Calculated properties

ordered Mg$_{0.5}$Zn$_{0.5}$O (P3m1) (-2.25% biaxial (0001) strain at constant perpendicular cell length) was studied in rigid-ion Morse (force field), where its energy relative to the unstrained structure equals 12.62 meV per atom and its average of the two in-plane principal stresses (tension taken as positive) equals -7.989 GPa.
Within CHGNet 0.3.0 (machine-learned potential), In$_{2}$Te$_{5}$ (diindium pentatelluride) (I4/m) (uniaxial strain ε = +0.75% along [001]) is found to have an energy relative to the unstrained structure of 0.054 meV per atom and a uniaxial normal stress (compression negative) of 0.064 GPa.
Within PET-OMat-S (machine-learned potential), ErHfC$_{4}$ (Pmmm) (+1.5% biaxial (010) strain at constant perpendicular cell length) is found to have an energy relative to the unstrained structure of 7.295 meV per atom and an average of the two in-plane principal stresses (tension taken as positive) of 7.250 GPa.
laurite (ruthenium disulphide) (+0.75% isotropic strain within the (001) plane) was studied in PBEsol, where its energy relative to the unstrained structure equals 2.439 meV per atom and its average of the two in-plane principal stresses (tension taken as positive) equals 3.620 GPa.
ordered Si$_{0.5}$Ge$_{0.5}$ (P6$_{3}$mc) (-1.5% isotropic strain within the (0001) plane) was studied in LDA, where its energy relative to the unstrained structure equals 6.509 meV per atom and its average of the two in-plane principal stresses (tension taken as positive) equals -3.430 GPa.
Within PBE, a free-standing 2D crystal of SbAsN$_{2}$ (under an in-plane biaxial strain of +2.25%) is found to have an energy relative to the unstrained structure of 7.554 meV per atom and an avg. in-plane σ$_{2D}$ (tension > 0) of 1.645 N/m.
Co2ZrSi2 (I4/mmm) (+3% uniaxial strain along [001]) was studied in PET-OMAD-S (machine-learned potential), where its energy relative to the unstrained structure equals 8.897 meV per atom and its uniaxial normal stress (compression negative) equals 7.075 GPa.
Within PBE+D3, rock-salt silver(I) iodide (+1.6% biaxial (001) strain at constant perpendicular cell length) is found to have an energy relative to the unstrained structure of 4.025 meV per atom and an average of the two in-plane principal stresses (tension taken as positive) of 1.325 GPa.
Mg$_{2}$ZnO$_{3}$ (P$\bar{3}$m1) (+2% isotropic strain within the (0001) plane) was studied in rigid-ion Morse (force field), where its energy relative to the unstrained structure equals 8.006 meV per atom and its average of the two in-plane principal stresses (tension taken as positive) equals 6.625 GPa.
Within r2SCAN, α-PbO2-type titania (+1% [001] uniaxial strain, lateral dimensions fixed) is found to have an energy relative to the unstrained structure of 1.244 meV per atom and a uniaxial normal stress (compression negative) of 3.888 GPa.
ordered Sn$_{0.125}$Si$_{0.375}$Ge$_{0.5}$ (P$\bar{4}$3m) (+2% isotropic strain within the (001) plane) was studied in r2SCAN, where its energy relative to the unstrained structure equals 7.724 meV per atom and its average of the two in-plane principal stresses (tension taken as positive) equals 2.661 GPa.
Within GFN1-xTB (tight binding), CuPt-ordered Ga$_{0.5}$Al$_{0.5}$As (+3.6% biaxial (0001) strain at constant perpendicular cell length) is found to have an energy relative to the unstrained structure of 23.92 meV per atom and an average of the two in-plane principal stresses (tension taken as positive) of 4.282 GPa.
Within PBE, Sr$_{4}$ScNbO$_{8}$ (C2/m) (uniaxial strain ε = +1% along [010]) is found to have an energy relative to the unstrained structure of 0.885 meV per atom and a uniaxial normal stress (compression negative) of 1.964 GPa.
Ba3HfZr2O9 (Cmmm) (-1% biaxial strain in the (001) plane) was studied in PBE, where its energy relative to the unstrained structure equals 3.475 meV per atom and its average of the two in-plane principal stresses (tension taken as positive) equals -3.530 GPa.
Within PBE+D3(BJ), SnPtS2Se2 (P3m1) (+3.38% shear strain between [11-20] and [0001]) is found to have an energy relative to the unstrained structure of 1.223 meV per atom and a shear stress σ$_{s}$ of 0.537 GPa.
Cd$_{2}$ZnN$_{2}$ (I4/mmm) (uniaxial strain ε = -0.75% along [110]) was studied in PET-OMAD-S (machine-learned potential), where its energy relative to the unstrained structure equals 0.213 meV per atom and its uniaxial normal stress (compression negative) equals -0.651 GPa.